Computed values

compound  space group  system  experimental value  theory  remark  result
In2Al2Cu2Ag  Amm2  -  -  HSE06  -  electronic DOS in a window of about ±0.4 eV centered on the Fermi energy 0.311 states/eV per atom
Sb2SeTe2  -  Te_Sb (q = 0) defect (next to 2 Se and 4 Te) in a sheet, 20-atom supercell  -  r2SCAN  doubtful  total spin moment per cell 0.333 Bohr magnetons; highest spin magnetic moment among all atomic sites 0.097 Bohr magnetons
MnAgLi2Cl6  P1  Cl_i (q = 0) defect, 30-atom supercell  -  HSE06  -  theoretical largest spacing between adjacent energy levels near the Fermi level 1.758 eV; theoretical gap between the highest occupied and lowest unoccupied levels 0.680 eV; total spin moment per cell 11 Bohr magnetons; highest spin magnetic moment among all atomic sites 3.940 Bohr magnetons
6H-silicon carbide  P6_3mc  Mg_Si defect (site 3 of 3), substitution level 1/24  -  r2SCAN  -  substitutional energy 4.20 eV
CdHg3Se3Te  R3m  neutral Te-on-Cd antisite, 32-atom cell, from the pure elements  -  SevenNet-l3i5 (machine-learned potential)  -  formation energy 1.84 eV
In3Sc10Te3  P-62m  Sc_In (q = 0) defect, 32-atom supercell  -  r2SCAN  -  electronic DOS in a window of about ±0.4 eV centered on the Fermi energy 0.871 states/eV per atom
MnFe5PtCo  Amm2  -  -  r2SCAN  -  magnetic moment 2.46 μ_B/atom
Ge2Si10H3  -  sheet, with Cl for the outermost H  -  r2SCAN  -  ionization potential 5.83 eV
BeZnS2  Cm  -  -  PBEsol  -  transverse sound velocity vt of the polycrystalline aggregate 3.684 km s⁻¹; Debye temperature from elastic wave velocities 479.3 K
Mo4V  C2/m  (001)-oriented surface, 5.3 Å slab  -  r2SCAN+SOC  -  surface energy σ 3.31 J/m²
HfPdCu  I4mm  -  -  AM05  -  electronic DOS in a window of about ±0.2 eV centered on the Fermi energy 0.399 states/eV per atom; avg. Fermi velocity vF 4.934 10⁵ m/s
Co6PtFe2  C2/m  -  -  MACE-MPA-0 (machine-learned potential)  -  V/N 11.8 Å3/atom
indium(III) sulfide (In2S3)  Cc  -  -  TASK  -  median of the energy distribution of optical transitions 7.096 eV
hafnium tritelluride (HfTe3)  P2_1/m  S_Te defect (site 1 of 3), substitution level 1/24  -  HSE06+D3(BJ)  -  electronic DOS in a window of about ±0.4 eV centered on the Fermi energy 0.200 states/eV per atom
GaAlAsSb  Pmc21  (010) surface, 7.2 Å film  -  HSE12s  -  ionization potential 5.01 eV
GaInCu2Se2Te2  C2  (100)-oriented surface, 5.9 Å slab  -  PBEsol  -  surface energy σ 0.49 J/m²
GaPd2MgSr  I-4m2  (100)-oriented surface, 8.4 Å slab  -  LDA  -  work function 3.80 eV
GaInO3 II  -  Gd_In defect, substitution level 1/6  -  PBEsol+SOC  -  total spin moment per cell 6.954 Bohr magnetons; highest spin magnetic moment among all atomic sites 6.726 Bohr magnetons; maximum absolute site-resolved orbital moment m_orb 0.020 Bohr magnetons
Ti2TaSn  P42/mmc  neutral Ta-on-Sn antisite, 32-atom cell, from the pure elements  -  MACE-MPA-0 (machine-learned potential)  -  formation energy 1.04 eV
WMgCa2N4  Pmn2_1  (010)-oriented surface, 12.8 Å slab  -  PET-MAD-S 1.6 (machine-learned potential)  -  surface energy σ 0.98 J/m²
Pd5MgSrP2  P4/mmm  Se_P defect, substitution level 1/8  -  PBEsol  -  substitutional energy 0.50 eV
SnVNb14  P4/mmm  -  -  r2SCAN  -  unit-cell parameter a 6.608 Å; cell length c 6.590 Å
CuNi2Co  I4/mmm  -  -  PBEsol+DMFT  -  theoretical energy band gap 0.00 eV
CoGa2  Cmcm  (001) surface, 22.4 Å film  -  PBEsol  -  surface energy σ 1.60 J/m²
MoFe4  I4/m  (110) surface, 18.0 Å film  -  r2SCAN  doubtful  magnetic moment 1.86 μ_B/atom
BaSi4O9  P-6c2  W substituting for Si (4-fold site), 1 in 8  -  HSE06  -  substitutional energy 5.24 eV
AlBaSiF  P4/nmm  v_Ba (q = 0) defect, vs. pure elements, 32 atoms/cell  -  r2SCAN+rVV10  doubtful  formation energy 5.35 eV
Fe4Pt2Pd2Ni  C2/m  -  -  r2SCAN  -  unit-cell parameter a 11.53 Å; cell parameter along the b axis 3.601 Å; cell length c 6.173 Å; mass per unit volume 12.10 g/cm³; mean nearest-neighbor separation 2.596 Å; conventional unit-cell parameter β 108.6 degrees
L12 Fe3Pt  Pm-3m  -  ordered moment 2.7 μB (Cu3Au type, for Fe, 4.2 K, atomically ordered)  N12  -  electronic DOS in a window of about ±0.2 eV centered on the Fermi energy 1.155 states/eV per atom; avg. Fermi velocity vF 2.790 10⁵ m/s; spin polarisation near the Fermi level -64.72 %; highest spin magnetic moment among all atomic sites 2.641 Bohr magnetons
Bi3Hf2Cu  P-4m2  Pd_Cu defect, substitution level 1/4  -  PBEsol  -  substitutional energy -0.89 eV
Sc2Bi2Sb2Te9  -  neutral Sb-on-Te antisite (site 8 of 9) in a sheet, 30-atom cell  -  PBEsol  doubtful  work function 5.20 eV
In2Ag2STe3  C2  Se_S defect, substitution level 1/4  -  r2SCAN  -  unit-cell parameter a 13.89 Å; cell parameter along the b axis 6.416 Å; cell length c 6.347 Å; average bond length at the dopant site (4 nearest neighbors) 2.646 Å; volumetric strain based on volume per atom 0.865 %